First-principles data

Q: What does r2SCAN meta-GGA give for Y6C2PTe3 [C2/m]?
A: The energy width ΔE of the hyperbolic window is 0.21 eV and the average imaginary part of the interband relative permittivity (800–2500 nm) is 0.78.

Task: estimate the r2SCAN meta-GGA result for Ca5Ag4Ge [P4/mmm].
Answer: energy width ΔE of the hyperbolic window 0.00 eV and average imaginary part of the interband relative permittivity (800–2500 nm) 20

Task: estimate the r2SCAN meta-GGA result for Nb14RhGa [Cmmm].
Answer: energy width ΔE of the hyperbolic window 0.00 eV and average imaginary part of the interband relative permittivity (800–2500 nm) 68

Q: What does r2SCAN meta-GGA give for CaNi6Ga4 [No. 187]?
A: The energy width ΔE of the hyperbolic window is 0.00 eV and the average imaginary part of the interband relative permittivity (800–2500 nm) is 43.

Q: What does r2SCAN meta-GGA give for LaPdPt2Al2 [No. 164]?
A: The energy width ΔE of the hyperbolic window is 0.00 eV and the average imaginary part of the interband relative permittivity (800–2500 nm) is 36.

Q: What does r2SCAN meta-GGA give for Ta4Nb3Pd [No. 123]?
A: The energy width ΔE of the hyperbolic window is 0.00 eV and the average imaginary part of the interband relative permittivity (800–2500 nm) is 56.

Task: estimate the r2SCAN meta-GGA result for ScCd7 [No. 63].
Answer: energy width ΔE of the hyperbolic window 0.00 eV and average imaginary part of the interband relative permittivity (800–2500 nm) 51

Task: estimate the r2SCAN meta-GGA result for CaAu3In3 [No. 59].
Answer: energy width ΔE of the hyperbolic window 0.00 eV and average imaginary part of the interband relative permittivity (800–2500 nm) 51